Simulation summary

formula & space group & theory & remark & mixing energy relative to Sr2Ni2GeSi and Sr2Cu2GeSi in the P4mm structure [meV atom⁻¹] \\
\hline
Sr2CuNiGeSi & Pmm2, No. 25 & LDA & doubtful: it includes the strain energy of another functional's geometry & 25.93 \\